Within LDA, ordered In₀.₅Al₀.₅N in #156 (remark: doubtful) is found to have an average ε_∞ of 6.257. Within PBEsol, ordered ZnS₀.₅Se₀.₅ in #31 is found to have a lowest ω_opt(Γ) (< 0 if imaginary) of 48.60 1/cm, an average ε_∞ of 6.621 and a long-wavelength refractive index n_∞ averaged over polarisation directions of 2.573. Within PBEsol, NaTi₂CSb in #123 is found to have a ΔH_f of -0.19 eV per atom. Within HSE06@PBE, hexagonal La₂O₂S (-1.2% equibiaxial strain in (101̄0)) is found to have a computed E_g of 4.42 eV.